Cd4HgS4Se in R3m; PET-OMat-S (machine-learned potential); volume: 27 Å³ per atom